Calculated properties

Task: estimate the HSE06 result for Mn substituting for Mo in TaWMo2N4 (space group P-3m1) (1 in 8).
Answer: mean density of states in a window of roughly ±0.4 eV centred on EF 0.271 states/eV per atom, spin polarization ratio near the Fermi energy 5.46 %, total spin magnetic moment of the cell 4.158 μB and largest atomic spin magnetic moment 3.997 μB

Task: estimate the AM05 result for a neutral Ge-on-Cu antisite (GeCu) (site 1 of 3) in Cu5Ge (space group Cmmm) (36 atoms per supercell).
Answer: mean density of states in a window of roughly ±0.4 eV centred on EF 0.288 states/eV per atom